{"compound": "MoRu2Si", "space_group": "No. 123", "system": "(110) face, 6.0 Å film", "method": "r2SCAN+SOC", "density of states within about 0.2 eV of the Fermi level [states/eV per atom]": 0.773}
{"compound": "Y4Al4O11", "space_group": "No. 6", "system": "V_Al (q = 0) defect (5-fold site), 38-atom cell", "method": "DFT (r2SCAN)", "net spin moment of the cell [μB]": 1, "largest spin moment on one atom [μB]": 0.037}
{"compound": "rocksalt MgO", "system": "Re_Mg defect, 1 in 27", "method": "DFT-LDA", "net spin moment of the cell [μB]": 1, "largest spin moment on one atom [μB]": 0.786}
{"compound": "MoIr3", "space_group": "P63/mmc", "method": "N12", "computed band gap [eV]": 0.00}
{"compound": "Zr6IrBiSb", "space_group": "P-6", "method": "PET-OMat-S (machine-learned potential)", "transverse speed of sound in a polycrystal [km/s]": 2.295, "elastic Debye temperature [K]": 271.1}
{"compound": "Ti2AlSn", "space_group": "P4/mmm", "method": "DFT (r2SCAN)", "density of states within about 0.4 eV of the Fermi level [states/eV per atom]": 0.670}
{"compound": "VMnAl2", "space_group": "No. 123", "system": "Co_Mn defect, 1 in 8", "method": "DFT (r2SCAN)", "remark": "doubtful: it includes the strain energy of another functional's geometry", "substitution energy [eV]": 0.09}
{"compound": "ordered Cs0.8K0.2H", "space_group": "No. 166", "system": "(11-20) face, 6.5 Å film", "method": "N12-SX", "computed smallest direct gap [eV]": 2.518}
{"compound": "ZrSn2Se6", "space_group": "No. 148", "method": "HSE06+D3", "lattice constant a [Å]": 6.612, "lattice constant c [Å]": 19.22, "density [g/cm³]": 5.494, "mean distance to the nearest neighbour [Å]": 2.699, "mean spacing of the layers [Å]": 6.407}
{"compound": "SnO", "space_group": "No. 19", "system": "(010) face, 5.4 Å film", "method": "sX-LDA", "computed band gap [eV]": 2.51, "experiment": "bulk SnO (P4/nmm): band gap = 0.7 eV"}
{"compound": "Y4SiGeS2", "space_group": "No. 119", "system": "(100) face, 11.3 Å film", "method": "DFT (PBEsol)", "work function [eV]": 3.80}
{"compound": "InGaSe3", "space_group": "No. 12", "system": "isolated sheet, 1 layer", "method": "HSE03", "computed smallest direct gap [eV]": 2.072}
{"compound": "NbCoAl", "space_group": "No. 38", "method": "vdW-DF-C09", "density of states within about 0.4 eV of the Fermi level [states/eV per atom]": 0.972}
{"compound": "Al2Ge2O7", "space_group": "No. 15", "system": "(001) face, 4.6 Å film", "method": "DFT-LDA", "computed band gap [eV]": 3.29}
{"compound": "YbAg2Si2", "space_group": "No. 139", "method": "HISS", "computed band gap [eV]": 0.00}
{"compound": "Hf2Zr2S7Se", "space_group": "P3m1", "system": "neutral S vacancy (site 6 of 7), 48-atom cell", "method": "DD-r2SCANH", "remark": "doubtful: the moment doesn't fit the electron count, so bands are partly filled on this k-mesh", "computed widest gap near the Fermi level [eV]": 0.516, "computed gap between filled and empty levels [eV]": 0.000, "net spin moment of the cell [μB]": 1.5, "largest spin moment on one atom [μB]": 0.193}
{"compound": "PtSeTe", "space_group": "No. 11", "system": "(010) face, 9.8 Å film", "method": "hybrid DFT (HSE06)", "remark": "doubtful: it includes the strain energy of another functional's geometry", "surface energy [J/m²]": 0.90}
{"compound": "Sr3Ta2O7", "space_group": "No. 139", "system": "B_i (q = 0) defect, 24-atom cell, from the pure elements", "method": "DFT (r2SCAN)", "formation energy [eV]": 1.03}
{"compound": "Ca2Sb2O2Se3", "space_group": "No. 12", "method": "hybrid DFT (HSE06)", "onset of strong absorption (10 per μm) [eV]": 1.670, "reflectance at 589 nm [%]": 43.71, "refractive index at 589 nm": 4.347, "extinction coefficient at 589 nm": 1.515, "refractive index at 193 nm": 1.855, "extinction coefficient at 193 nm": 1.537}
{"compound": "Pd4Ag3Ga", "space_group": "No. 139", "system": "(100) face, 8.3 Å film", "method": "DFT (PBEsol)", "work function [eV]": 4.72}
{"compound": "ordered Ba0.5Sr0.5Te", "space_group": "No. 160", "system": "As_Te defect (site 2 of 2), 1 in 14", "method": "DFT (r2SCAN)", "lattice constant a [Å]": 4.738, "lattice constant c [Å]": 24.99, "mean distance from the doped site to its 6 nearest neighbours [Å]": 3.391, "change in volume per atom [%]": -0.893}
{"compound": "orthorhombic CaGe2O5", "system": "Au_Ge defect (6-fold site), 1 in 8", "method": "DFT (PBEsol)", "substitution energy [eV]": 6.26}
{"compound": "MnPtNi4", "space_group": "No. 10", "method": "DFT (r2SCAN)", "magnetic moment [μB per atom]": 1.17}
{"compound": "CdIn2Se4", "space_group": "No. 141", "system": "Pb_In defect, 1 in 8", "method": "hybrid DFT (HSE06)", "computed gap between filled and empty levels [eV]": 0.000}